Calculated properties

## barium strontium rhenium oxide (BaSr2Re2O9) (No. 166)
DFT-r2SCAN results
density of states at the Fermi level with spin-orbit coupling: 0.31 per eV per atom